First-principles data

ScMnGe (P4/nmm), (100) surface, 9.5 Å film by r²SCAN (remark: doubtful: it includes the strain energy of another functional's geometry) → surface energy 1.72 J/m2
Ta2Al (I4/mcm), (101) surface, 5.9 Å film by r²SCAN → surface energy 2.52 J/m2
ZrPdGe (Pnma), (001) surface, 11.5 Å film by r²SCAN → surface energy 2.24 J/m2
Ag1 Au6 In3 (P21/m, no. 11), (001)-oriented surface, 10.1 Å thick film by r²SCAN → surface energy 0.67 J/m2
Ni3 Si4 Ti2 (Cmce, no. 64), (110)-oriented surface, 4.7 Å thick film by WC (remark: doubtful: it includes the strain energy of another functional's geometry) → surface energy 2.23 J/m2
As2 Co1 Cr1 (Pmn21, no. 31), (010)-oriented surface, 10.7 Å thick film by GGA-PBEsol → surface energy 2.02 J/m2
Co1 Fe1 (Pm-3m, no. 221), (110)-oriented surface, 7.9 Å thick film by EAM (force field) → surface energy 1.75 J/m2
TiNi2Cu (P4/mmm), (110) surface, 4.3 Å film by HSE (remark: doubtful: it includes the strain energy of another functional's geometry) → surface energy 1.75 J/m2
Cu2Ge3O8 (C2/m), (110) surface, 9.7 Å film by GGA-PBEsol (remark: not the ground state) → surface energy 1.02 J/m2
Fe3 Pt1 (R-3m, no. 166), (0001)-oriented surface, 3.4 Å thick film by PET-OMat-S (machine-learned potential) → surface energy 2.08 J/m2
Cu1 Hf1 Ti1 (P4/nmm, no. 129), (100)-oriented surface, 7.6 Å thick film by HSEsol (remark: doubtful: it includes the strain energy of another functional's geometry) → surface energy 2.33 J/m2
Fe1 Si2 (P4/mmm, no. 123), (001)-oriented surface, 15.3 Å thick film by r²SCAN → surface energy 2.30 J/m2
Ag5 Mg1 Sr1 (I-4m2, no. 119), (100)-oriented surface, 10.8 Å thick film by r2SCAN+SOC (remark: doubtful: it includes the strain energy of another functional's geometry) → surface energy 0.94 J/m2
CaGeO3 perovskite (Pnma, no. 62), (001)-oriented surface, 5.3 Å thick film by r²SCAN (remark: doubtful: it includes the strain energy of another functional's geometry) → surface energy 1.07 J/m2
Ge1 La5 Sn2 (Pbam, no. 55), (010)-oriented surface, 12.7 Å thick film by mBEEF (remark: doubtful: it includes the strain energy of another functional's geometry) → surface energy 0.81 J/m2
Co5 Ir1 (P-62m, no. 189), (10-10)-oriented surface, 11.3 Å thick film by HSE (remark: doubtful: it includes the strain energy of another functional's geometry) → surface energy 0.94 J/m2
In3 Ru1 (P42/mnm, no. 136), (100)-oriented surface, 7.0 Å thick film by r²SCAN → surface energy 1.46 J/m2
Ag3 Ba1 In1 (I4mm, no. 107), (100)-oriented surface, 5.0 Å thick film by GGA-PBEsol → surface energy 0.68 J/m2
Heusler ScCu2Ga (Fm-3m), (110) surface, 10.8 Å film by HISS (remark: doubtful: it includes the strain energy of another functional's geometry) → surface energy 1.59 J/m2
YRh2Sn (I4/mmm), (100) surface, 6.7 Å film by GGA-PBEsol → surface energy 1.37 J/m2
Au1 In1 Ni2 (I-4m2, no. 119), (100)-oriented surface, 7.6 Å thick film by r²SCAN → surface energy 1.52 J/m2
C2 Ge1 In1 Sc4 (P-6m2, no. 187), (11-20)-oriented surface, 6.6 Å thick film by MACE-MPA-0 (machine-learned potential) → surface energy 1.21 J/m2
Zr4RuRh (P4/mmm), (101) surface, 12.5 Å film by r2SCAN+SOC (remark: doubtful: it includes the strain energy of another functional's geometry) → surface energy 2.04 J/m2
C4 Hf2 Si1 Ti1 (P3m1, no. 156), (11-20)-oriented surface, 6.8 Å thick film by HSE → surface energy 1.67 J/m2